Calculated properties

GGA-PBEsol gives ordered Zr0.5Ti0.5GeO4 (Immm) an energy of mixing from TiGeO4 and ZrGeO4 in the Cmmm structure of 5.728 meV/atom.